Simulation summary

- LiCaAs [Pnma, no. 62]: r2SCAN+rVV10 min ω_opt(Γ) 91 cm-1, highest zone-centre phonon wavenumber with the longitudinal-optical (LO) correction 399 cm-1
- LiTl₂LaCl₆ [Fm-3m, no. 225]: r2SCAN+rVV10 min ω_opt(Γ) -66 cm-1, highest zone-centre phonon wavenumber with the longitudinal-optical (LO) correction 328 cm-1
- InBr [Cmcm, no. 63]: r2SCAN+rVV10 min ω_opt(Γ) 22 cm-1, highest zone-centre phonon wavenumber with the longitudinal-optical (LO) correction 141 cm-1
- Te2SO7 [Pmn21]: r2SCAN+D4 min ω_opt(Γ) 57 cm-1, highest zone-centre phonon wavenumber with the longitudinal-optical (LO) correction 1233 cm-1, smallest principal static dielectric constant 10.95
- ZnIr₂Se₄ [Fd-3m, no. 227]: r2SCAN+rVV10 min ω_opt(Γ) 89 cm-1, highest vibrational frequency 254 cm-1
- BiGaSe3 [C2/m]: r2SCAN+rVV10 min ω_opt(Γ) -31 cm-1, highest zone-centre phonon wavenumber with the longitudinal-optical (LO) correction 279 cm-1
- RhGeSi₂As₃ [P1, no. 1]: r2SCAN+rVV10 min ω_opt(Γ) 124 cm-1, highest zone-centre phonon wavenumber with the longitudinal-optical (LO) correction 436 cm-1
- Na2AuAs [Cmcm]: r2SCAN+rVV10 min ω_opt(Γ) 50 cm-1, highest zone-centre phonon wavenumber with the longitudinal-optical (LO) correction 252 cm-1
- ordered Cs₀.₅Rb₀.₅CdF₃ [P4/mmm, no. 123]: r2SCAN+rVV10 min ω_opt(Γ) 60 cm-1, highest zone-centre phonon wavenumber with the longitudinal-optical (LO) correction 482 cm-1
- ordered BaHf₀.₅Zr₀.₅O₃ [P4/mmm, no. 123]: r2SCAN min ω_opt(Γ) 84 cm-1, highest zone-centre phonon wavenumber with the longitudinal-optical (LO) correction 777 cm-1
- ThGeS [P4/nmm, no. 129]: r2SCAN min ω_opt(Γ) -85 cm-1, frequency of the highest optical mode at q = 0 neglecting LO–TO splitting 268 cm-1
- K₂NiTe₂ [Immm, no. 71]: r2SCAN+rVV10 min ω_opt(Γ) 50 cm-1, highest zone-centre phonon wavenumber with the longitudinal-optical (LO) correction 246 cm-1
- CaI₃(SCN) [P2₁/m, no. 11]: r2SCAN+rVV10 min ω_opt(Γ) -29 cm-1, highest zone-centre phonon wavenumber with the longitudinal-optical (LO) correction 2194 cm-1
- NaSnBr3 [P63]: r2SCAN+rVV10 min ω_opt(Γ) 35 cm-1, highest zone-centre phonon wavenumber with the longitudinal-optical (LO) correction 204 cm-1, mean wavenumber of the polar vibrational modes 69 cm-1
- RaGa₂Te₄ [I422, no. 97]: r2SCAN+rVV10 min ω_opt(Γ) 21 cm-1, highest zone-centre phonon wavenumber with the longitudinal-optical (LO) correction 234 cm-1
- Na2Be3Al2F14 [P21]: r2SCAN+rVV10 min ω_opt(Γ) 41 cm-1, highest zone-centre phonon wavenumber with the longitudinal-optical (LO) correction 950 cm-1
- Y₂AsO₃F₃ [P-1, no. 2]: r2SCAN+D4 min ω_opt(Γ) 52 cm-1, highest zone-centre phonon wavenumber with the longitudinal-optical (LO) correction 788 cm-1, smallest principal static dielectric constant 6.15
- B₂O₃ [C2, no. 5]: r2SCAN+rVV10 min ω_opt(Γ) 67 cm-1, highest zone-centre phonon wavenumber with the longitudinal-optical (LO) correction 1579 cm-1
- InAl3As4 [P-43m]: r2SCAN+rVV10 min ω_opt(Γ) 74 cm-1, highest zone-centre phonon wavenumber with the longitudinal-optical (LO) correction 385 cm-1
- Ca₂ScSbO₆ [Fm-3m, no. 225]: r2SCAN+rVV10 min ω_opt(Γ) -228 cm-1, highest zone-centre phonon wavenumber with the longitudinal-optical (LO) correction 882 cm-1
- LuAgTe₂ [R-3m, no. 166]: r2SCAN+rVV10 min ω_opt(Γ) 47 cm-1, highest vibrational frequency 158 cm-1
- TaB₂PO₈ [R3, no. 146]: r2SCAN+rVV10 min ω_opt(Γ) 68 cm-1, highest zone-centre phonon wavenumber with the longitudinal-optical (LO) correction 1217 cm-1
- Zr2AsPo2 [R-3m]: r2SCAN+rVV10 min ω_opt(Γ) 56 cm-1, frequency of the highest optical mode at q = 0 neglecting LO–TO splitting 239 cm-1
- RbTe₄ [P2₁/c, no. 14]: r2SCAN+rVV10 min ω_opt(Γ) 23 cm-1, highest zone-centre phonon wavenumber with the longitudinal-optical (LO) correction 166 cm-1
- Na₂O₂ [P-62m, no. 189]: r2SCAN+rVV10 min ω_opt(Γ) 169 cm-1, highest zone-centre phonon wavenumber with the longitudinal-optical (LO) correction 866 cm-1
- Sc₂AlN [P6₃/mmc, no. 194]: r2SCAN min ω_opt(Γ) 87 cm-1, frequency of the highest optical mode at q = 0 neglecting LO–TO splitting 463 cm-1
- Mo₃NiB₃ [Cmcm, no. 63]: r2SCAN+rVV10 min ω_opt(Γ) 133 cm-1, frequency of the highest optical mode at q = 0 neglecting LO–TO splitting 675 cm-1
- NaSrAs [Pnma]: r2SCAN+rVV10 min ω_opt(Γ) 68 cm-1, highest zone-centre phonon wavenumber with the longitudinal-optical (LO) correction 222 cm-1
- K2Li2Be3F10 [P2/c]: r2SCAN+rVV10 min ω_opt(Γ) 37 cm-1
- K₃NbTe₃Se [Pnma, no. 62]: r2SCAN+rVV10 min ω_opt(Γ) 28 cm-1, highest zone-centre phonon wavenumber with the longitudinal-optical (LO) correction 330 cm-1
- Pb₂GeS₄ [P2₁, no. 4]: r2SCAN+rVV10 min ω_opt(Γ) 33 cm-1, highest zone-centre phonon wavenumber with the longitudinal-optical (LO) correction 417 cm-1
- Zn₃F₇ [Pmmm, no. 47]: r2SCAN+rVV10 min ω_opt(Γ) 41 cm-1, frequency of the highest optical mode at q = 0 neglecting LO–TO splitting 622 cm-1